{"formula": "alpha-BeO", "case": "Li atom occupying a Be lattice site paired with H at an interstitial site, Cs-symmetric defect, net charge 0", "xc": "HSE06 at r2SCAN's lattice", "bond length H-O (at the defect) [Å]": 0.960, "distance H···O (to the nearest acceptor that the defect's H faces) [Å]": 2.011, "bond length Li-H (at the defect) [Å]": 1.684}
{"formula": "alpha-SnO", "sg": "P4/nmm", "case": "Na on Sn's site next to interstitial H, charge 0, C1 symmetry", "xc": "PBEsol at r2SCAN's lattice", "bond length H-O (at the defect) [Å]": 0.997, "mean distance from Na to 3 O neighbours (for the defect's Na) [Å]": 2.269}